Q: What does r²SCAN+rVV10 give for a randomly mixed alloy of Pd₀.₂₅Pt₀.₇₅Te₂ (P-3m1)?
A: The V/N is 24.9 Å3/atom.

Task: estimate the r²SCAN with HSE06 band edges result for Cl(O) in tetragonal scheelite bismuth vanadium tetraoxide.
Answer: free-to-bound emission linewidth at 300 K (hole capture in charge state 0) 0.60 eV

Task: estimate the r2SCAN meta-GGA result for the (001) facet of Cu2 Sn2 Y1 (P4/nmm) (Y-terminated, with Sn beneath and, on the other side, Cu-terminated, with 2 Sn beneath).
Answer: mean E_surf 0.95 J/m² and tensile surface stress averaged over both faces and all in-plane directions -0.4 N/m

Task: estimate the r²SCAN+rVV10 result for the (001) facet of Al2 Mg1 Se3 Te1 (P1) (terminated by a half-occupied layer of Al, with Te beneath, from the bulk band edges).
Answer: ionization potential (IP) 6.40 eV

Task: estimate the r2SCAN meta-GGA result for the (10-11) facet of Al7 Au3 Ca1 (R-3c) (Al-terminated, with AuAl beneath).
Answer: mean E_surf 1.21 J/m² and tensile surface stress averaged over both faces and all in-plane directions 0.2 N/m

Task: estimate the r²SCAN with HSE06 band edges result for Al(Si) in C40 chromium disilicide (P6₂22) (at the allowed chemical potentials that minimize its formation energy) (remark: further charges may be stable).
Answer: defect formation enthalpy with the Fermi energy at midgap -0.31 eV

Q: What does r²SCAN+rVV10 with HSE06 band edges give for V(W) in Mo1 S8 W3 (P-6m2) (1a position (0, 0, 0), optimal growth conditions for forming this defect)?
A: The defect formation enthalpy with the Fermi energy at midgap is 3.82 eV.

Q: What does r2SCAN meta-GGA give for the (11-20) facet of Ca2 O6 Sb1 Y1 (R-3) (O-terminated, with O and O beneath)?
A: The Δz of surface O (positive away from the slab center) is -0.45 Å.